TASK predicts that interstitial H near the interface of HfO2 on Ge(001) (1.2 Å into the Ge from interface 2, the lower (001) face of Ge against HfO2, bonded to 1 O at charge +1, bonded to 1 O at charge -1) (remark: one site in one model; a metastable level in HSE06; includes a wider rearrangement of the stack; its depth differs with its charge; the same calculation in HSE06 missed its lab check) has a (+1/0) charge transition level above the Ge VBM of 0.56 eV. HSE06 predicts that an O vacancy near the interface of GeO2 on Ge(111) (1.4 Å into the amorphous GeO2 from interface 1, at a site bonded to 2 Ge) (remark: one site in one model; one charge is only metastable; this method missed its lab check) has a (+2/0) charge transition level above the Ge VBM of -0.83 eV, a trap depth below the Ge conduction band, +2/0 transition of 1.49 eV, a +2/0 CTL referenced to the VBM of amorphous GeO2 of 2.51 eV and a trap level (+2/0) below E_C of a-GeO2 of 2.67 eV.